At the MACE-MPA-0 (machine-learned potential) level, Cs₂TaNbO₆ (P4/mmm, No. 123) (remark: without LO-TO splitting) shows a highest phonon wavenumber at q = 0 (without LO–TO splitting) of 664 cm^-1.

At the PET-OMat-S (machine-learned potential) level, wurtzite CdSe (P63mc) (remark: without LO-TO splitting) shows a highest phonon wavenumber at q = 0 (without LO–TO splitting) of 175 cm^-1.

According to DFT-PBEsol, PbSrHfTiO6 (Pmm2) (remark: without LO-TO splitting) has a highest phonon wavenumber at q = 0 (without LO–TO splitting) of 794 cm^-1.

According to DFT-PBEsol, MgIr₂Al (Fm-3m, No. 225) (remark: without LO-TO splitting) has a highest phonon wavenumber at q = 0 (without LO–TO splitting) of 368 cm^-1.

At the DFT-r2SCAN level, SnGe₂Si₃N₈ (Pm, No. 6) (remark: without LO-TO splitting) shows a highest phonon wavenumber at q = 0 (without LO–TO splitting) of 1047 cm^-1.

According to DFT-PBE, fluorite-type LaH₂ (-0.75% uniaxial strain along [001]) (remark: without LO-TO splitting) has a highest phonon wavenumber at q = 0 (without LO–TO splitting) of 944 cm^-1.

At the WC level, Cs₂SnI₆ (Fm-3m, No. 225) (-1% uniaxial strain along [111]) (remark: without LO-TO splitting) shows a highest phonon wavenumber at q = 0 (without LO–TO splitting) of 164 cm^-1.

According to PET-OMat-S (machine-learned potential), VWN₂ (Pmm2, No. 25) (remark: without LO-TO splitting) has a highest phonon wavenumber at q = 0 (without LO–TO splitting) of 632 cm^-1.

At the PET-MAD-S 1.6 (machine-learned potential) level, LiCuHBr (R3m, No. 160) (remark: without LO-TO splitting) shows a highest phonon wavenumber at q = 0 (without LO–TO splitting) of 1757 cm^-1.

According to DFT-PBE, Sc₂GaN₃ (Immm, No. 71) (on the lattice of Sc2InN3) (remark: without LO-TO splitting) has a highest phonon wavenumber at q = 0 (without LO–TO splitting) of 501 cm^-1.

According to GFN1-xTB (tight binding), W₂S₃Se (P-3m1, No. 164) (+1.2% biaxial strain in the (0001) plane) (remark: without LO-TO splitting) has a highest phonon wavenumber at q = 0 (without LO–TO splitting) of 440 cm^-1.

At the MACE-MPA-0+D3(BJ) (machine-learned potential) level, Ba₂PbTi₃O₉ (P4/mmm, No. 123) (remark: without LO-TO splitting) shows a highest phonon wavenumber at q = 0 (without LO–TO splitting) of 706 cm^-1.

According to SevenNet-l3i5 (machine-learned potential), an isolated sheet of MoS₂ (+1.5% uniaxial strain in its plane, at right angles to a shortest lattice vector) (remark: without LO-TO splitting) has a highest phonon wavenumber at q = 0 (without LO–TO splitting) of 466 cm^-1.

At the MACE-MPA-0 (machine-learned potential) level, Sn2GeSiO8 (C2) (remark: without LO-TO splitting) shows a highest phonon wavenumber at q = 0 (without LO–TO splitting) of 943 cm^-1.

According to DFT-PBEsol, Na₂MgZnAs₂ (P-4m2, No. 115) (+2% biaxial strain in the (001) plane, other dimensions held) (remark: without LO-TO splitting) has a highest phonon wavenumber at q = 0 (without LO–TO splitting) of 293 cm^-1.

According to PBE+D3(BJ), GaAlSb₂ (P3m1, No. 156) (remark: without LO-TO splitting) has a highest phonon wavenumber at q = 0 (without LO–TO splitting) of 325 cm^-1.